First-principles data

When a (10-10) film of Pt₂Ir (approximately 12 Å thick, {211} in cubic notation, with silver replacing the outermost platinum) is calculated with r²SCAN, the WF is 4.7 eV. We ran GGA-PBEsol on the (110) surface plane of RuWTaTi in P4mm (4.4 Å thick film) and found that its WF is 4.6 eV. We ran HSE06 on a neutral Sc vacancy (site 2 of 2) in Sc3SiSe2 in C2/c (36-atom cell) and found that its density of states within about 0.4 eV of the Fermi energy is 0.190 states/eV per atom. When Al2Ga3N3As2 in C2 is calculated with GGA-PBEsol, the formation enthalpy is -0.6 eV per atom. We ran GGA-PBEsol on the (100) surface of Y3Pd2 in P4/mbm (3.8 Å film) and found that its WF is 3.2 eV. We ran r²SCAN on Ca2Ag in I4/mcm and found that its density of states within about 0.4 eV of the Fermi energy is 0.725 states/eV per atom. When Hf2CrIn in P4/mmm is calculated with GGA-PBEsol, the density of states within about 0.4 eV of the Fermi energy is 0.751 states/eV per atom. When the (112̄0) surface plane of Sn₂Ag₅Pd in P3m1 (7.7 Å thick film) is calculated with PET-OMAD-S (machine-learned potential), the surface formation energy is 0.7 J m⁻². When SnTl₂HgI₄ in C2/m is calculated with HSE06, the calculated maximum gap around the Fermi energy is 2.335 eV and the calculated HOMO-LUMO gap is 2.335 eV. When the (010) surface plane of HgTl₂Se₂ in Pbam (22.8 Å thick film) is calculated with rev-vdW-DF2, the ionization energy is 5.1 eV. When BiCaBaBr in R3̄m is calculated with r²SCAN, the average volume per atom is 40 Å³ per atom. We ran r2SCAN+D3(BJ)-ATM on the (101) surface of Cs2TeI4 in I4/mmm (6.4 Å film) and found that its surface formation energy is 0.1 J m⁻². We ran r²SCAN on Sn₂SrRb₂S₄ in C2/m (remark: doubtful) and found that its hole effective mass (harmonic mean over directions) is 0.572 mₑ. We ran HSE06 on Zn₂AuBaGe in I4mm and found that its density of states within about 0.4 eV of the Fermi energy is 0.323 states/eV per atom. We ran GGA-PBEsol on the (11-20) surface of Co4Pt2Cu in R-3m (3.9 Å film) and found that its magnetic moment is 1.2 μB per atom. We ran MS0 on Ga replacing Cd in Hg₃CdSTe₃ in Pmm2 (1/4 substitution) (remark: doubtful: it includes the strain energy of another functional's geometry) and found that its substitution energy E_sub is 0.6 eV. When the (101̄0) surface plane of CuMgP in P6̄2m (5.4 Å thick film) is calculated with r2SCAN+rVV10, the WF is 3.6 eV. When Ta3NbW4 in I4mm is calculated with PET-OMat-S (machine-learned potential), the average volume per atom is 17 Å³ per atom. When the (010) surface plane of Gd₂B₃C₂ in Cmmm (13.6 Å thick film) is calculated with r²SCAN, the WF is 4.6 eV. When IrRhGe4 in I41/amd is calculated with rVV10, the calculated band gap Eg is 0.0 eV. We ran GGA-PBEsol on the (001) surface plane of MoW₄Ta in P2₁/m (15.5 Å thick film) and found that its WF is 4.0 eV. When W₂Ir₂PO₉ in Pm (middle dopant pair) is calculated with r²SCAN, the minimum P–P separation is 3.735 Å. When the (110) surface plane of AlAg₂Y₃ in P4/mmm (5.0 Å thick film) is calculated with SOGGA, the density of states within about 0.2 eV of the Fermi energy is 1.387 states/eV per atom. We ran HSE06 on the (10-10) surface of ZrCrGe in P-62m (17.5 Å film) and found that its density of states within about 0.2 eV of the Fermi energy is 0.345 states/eV per atom, its spin polarization near the Fermi level is -22.94 % and its highest spin moment of any atom is 3.490 μB. When a neutral Mo vacancy in TaNb2W4Mo in Pmmm (32-atom cell, from the pure elements) is calculated with GGA-PBEsol, the formation energy is 3.8 eV. We ran GGA-PBEsol on CsCl-type CoTi and found that its magnetic moment is 0.3 μB per atom. We ran SG4 on InSc₅Y₂N₈ in P4/mmm and found that its calculated HOMO-LUMO gap is 0.136 eV. We ran HSE06 on a neutral native In interstitial in In₅PtZr in P4/mmm (28-site supercell) and found that its density of states within about 0.4 eV of the Fermi energy is 0.395 states/eV per atom. We ran GGA-PBEsol on the (110) surface plane of GaIr₂Ti₈ in C2/m (12.3 Å thick film) and found that its density of states within about 0.2 eV of the Fermi energy is 1.226 states/eV per atom. We ran mBJ on GaAlGe₂S₆ in P312 and found that its photon energy at which the absorption coefficient reaches 10 μm⁻¹ is 2.970 eV, its reflectance at 589 nm is 21.01 %, its index of refraction at 589 nm is 2.692, its extinction coefficient k at 589 nm is 0.000, its index of refraction at 193 nm is 2.585 and its extinction coefficient k at 193 nm is 1.428. When the (010) surface of TlHfS2F in P21/m (7.3 Å film) is calculated with r2SCAN+SOC, the ionization energy is 6.1 eV. When Cu replacing Pd in Pd₂PtHf in P4/mmm (12.5% Cu doping) is calculated with GGA-PBEsol, the density of states within about 0.4 eV of the Fermi energy is 0.645 states/eV per atom.